Computed values

[r²SCAN] Tm2YbS4 (Pnma): net spin magnetic moment with SOC, excluding the Tm 4f moments = 0.02 μB per formula unit